Calculated properties

Formula & Symmetry & System & Method & Volume [Å³/atom] \\
\hline
Bi$_{2}$CdSn & Fm$\bar{3}$m & P = 1.5 GPa & r2SCAN meta-GGA & 27.9 \\
Co$_{5}$Ge$_{6}$NiZr & Cmm2 & -2% isotropic strain within the (010) plane & MACE-MPA-0 (machine-learned potential) & 13.1 \\
In2Al5P3As4 & R3m & at 2 GPa & GGA-PBEsol & 22.6 \\
MnPt2Ni3 & Pmmm & at 12 GPa & PET-OMat-S (machine-learned potential) & 11.8 \\